DFT results

DFT-HSE06 gives ZnHg2MgTe4 (11-20) (space group R3m) (4.5 Å film) a calculated direct band gap of 2.547 eV.

TASK predicts that PbTe2 (001) (space group Pnnm) (11.8 Å film) has a calculated direct band gap of 0.563 eV.